First-principles data

When MgZnO₂ [P3m1] (biaxially strained by +3% in the (0001) plane) is calculated with DFT-PBE (remark: without LO-TO splitting), the highest-frequency Γ mode without LO–TO splitting is 492 1/cm.
We ran DFT (LDA) on FeSi-type osmium monosilicide (remark: without LO-TO splitting) and found that its highest-frequency Γ mode without LO–TO splitting is 482 1/cm.
We ran MACE-MPA-0 (machine-learned potential) on Pb₂TeSe₅ [C2/c] (remark: without LO-TO splitting) and found that its highest-frequency Γ mode without LO–TO splitting is 151 1/cm.
When hexagonal close-packed nickel (biaxially strained by -1.6% in the (112̄0) plane) is calculated with ADP (force field) (remark: without LO-TO splitting), the highest-frequency Γ mode without LO–TO splitting is 337 1/cm.